When the reaction Si-O + NH3 → Si-NH2 + H-O of one molecule with one Si-O bond in non-crystalline Zn2SiO4 (reaction at Si in 4-fold O coordination, cleaving a representative 1.61 Å bond to O that is linked to 1 Si and 2 Zn at 108° and 143° to the cleaved bond) is calculated with r2SCAN on r2SCAN+rVV10 geometries (remark: barely checked against measurements; a learned potential made the glass; other bonds change too; probably about 0.2 eV too low, to judge by coupled cluster on molecules; the search is unsure in glasses with a metal; the attacked bond doesn't fully break), the transition-state energy (relative to the free gas and the empty glass) is 2.20 eV. When the reaction Si-C + CH3OH → Si-OCH3 + H-C of one molecule with one Si-C bond in SiBCN (amorphous, 8 at% H, model formula Si28B24N54C8H10) (single typical site: bond length 1.81 Å, Si under attack with 2 N and 2 C neighbors, departing C with 2 B and 2 Si neighbors and angles to the bond of 81°, 104° and 132°) is calculated with r2SCAN on r2SCAN+rVV10 geometries (remark: barely checked against measurements; the glass is a bond-switching model; other bonds change too; this glass's gap and easiest reactions may be those of defects; probably about 0.2 eV too low, to judge by coupled cluster on molecules; the attacked bond doesn't fully break), the transition-state energy (relative to the free gas and the empty glass) is 2.47 eV and the activation barrier (from the molecule's lowest state beside the bond) is 2.90 eV. When the etch step Cl(g) → Cl (on the site's own Si), with the surface's Ge-Si parted (the first reaction of Cl• near the Si-Si back bond of (*Ge)(*Si)SiCl2; once the site has reacted with 1 Cl2) on Cl-terminated Si0.5Ge0.5(100)-(2×1) surface with one Cl per dimer atom (1.22 nm² slab cell) is calculated with RPBE//r2SCAN+rVV10 (remark: r2SCAN+rVV10 missed its lab check on barriers; another bond may react more easily; includes the strain of a crowded layer; one random arrangement of the alloy; semilocal DFT tends to lower or remove radicals' barriers; the etchant has already bound at the start; the saddle may be that of another motion; without the halogen atom's spin-orbit coupling), the transition-state energy (relative to the separated reactants) is -0.38 eV. We ran rev-vdW-DF2 on r2SCAN+rVV10 geometries on the reaction Si-O + HF → Si-F + H-O of one molecule with one Si-O bond in non-crystalline CaMgSi2O6 (mean from a sample of 2 typical bonds) (remark: barely checked against measurements; a learned potential made the glass; probably about 0.2 eV too low, to judge by coupled cluster on molecules; the search is unsure in glasses with a metal; many such bonds gave no path; the molecule may have easier ways to react) and found that its transition-state energy (relative to the free gas and the empty glass) is 0.85 eV.